First-principles data

| compound | case | method | remark | calculated gap of the thin slab with its surface states (before the step) [eV] | highest occupied level of the slab (before the step, relative to vacuum) [eV] | lowest unoccupied level of the slab (before the step, relative to vacuum) [eV] | calculated gap of the thin slab with its surface states (at the transition state) [eV] | calculated gap of the thin slab with its surface states (with the products adsorbed) [eV] |
|---|---|---|---|---|---|---|---|---|
| amorphous SiO2 with a surface OH concentration of 4.1 × 10¹⁴ cm⁻² | etch step (*O)2SiCl2 + HCl(g) → (*O)SiCl3 + *OH (HCl breaking the Si-O back bond; once the site has reacted with 1 HCl), central Si with r(Si–O) = 1.60, 1.61 Å and r(Si–Cl) = 2.03, 2.04 Å before reaction, scissile bond 1.61 Å, A_cell = 1.45 nm² | HSE06-D3(BJ)//r²SCAN+rVV10 | one patch of a glass that a learned potential made; one site of one small amorphous model; the surface is metastable, as it has a lower form | 7.42 | -8.92 | -1.50 | 6.34 | 7.47 |